{"formula": "cubic BiAuPdCa", "sg": "F-43m", "xc": "r2SCAN", "real permittivity ε′ at 633 nm": -9.1, "imaginary relative permittivity (2nk) at 633 nm": 15}
{"formula": "Ru2WGa", "sg": "Fm-3m", "xc": "r2SCAN", "real permittivity ε′ at 633 nm": 28, "imaginary relative permittivity (2nk) at 633 nm": 19}
{"formula": "monoclinic Zn6Pt5Ni", "sg": "P2/m", "xc": "r2SCAN", "real permittivity ε′ at 633 nm": -5.5, "imaginary relative permittivity (2nk) at 633 nm": 15}
{"formula": "Y2RuGa", "sg": "P4/mmm", "xc": "r2SCAN", "real permittivity ε′ at 633 nm": -0.44, "imaginary relative permittivity (2nk) at 633 nm": 19}